Computed values

β-GaTe by LDA -> density of states within about 0.2 eV of the Fermi level 0.018 states/eV per atom
RuIr(11-20) [P-6m2, hexagonal], t_film = 6.8 Å by GGA-PBE -> density of states within about 0.2 eV of the Fermi level 1.390 states/eV per atom
VSnS4 [C2/m, monoclinic], nanosheet, 1L by rVV10 -> density of states within about 0.2 eV of the Fermi level 0.449 states/eV per atom, spin polarisation near the Fermi level 72.90 %, largest spin moment on one atom 0.759 μB
D022 TaPd3(100) [I4/mmm, tetragonal], t_film = 5.9 Å by GGA-PBE -> density of states within about 0.2 eV of the Fermi level 0.822 states/eV per atom
Cr3B4 [Immm], (100) surface, 5.8 Å film by LDA (remark: doubtful) -> density of states within about 0.2 eV of the Fermi level 0.815 states/eV per atom
TaWN2 [Imm2], (100) surface, 5.8 Å film by optB88-vdW -> density of states within about 0.2 eV of the Fermi level 0.619 states/eV per atom
AuCu4Al5(010) [Cm, monoclinic], t_film = 6.2 Å by r²SCAN (remark: doubtful) -> density of states within about 0.2 eV of the Fermi level 0.379 states/eV per atom
Ti2CN(10-10) [R-3m, rhombohedral], t_film = 3.5 Å by r²SCAN -> density of states within about 0.2 eV of the Fermi level 0.337 states/eV per atom